diamond cubic Si, Mg in an interstitial position by DFT-r2SCAN → distance from the Mg atom to its nearest neighbour, Si (charge +2) 2.48 Å
C40 MoSi2, Mg in an interstitial position by DFT-HSE06 (remark: the guest may have taken a host atom's site; this charge state isn't settled) → distance from the Mg atom to its nearest neighbour, Si (charge 0) 2.31 Å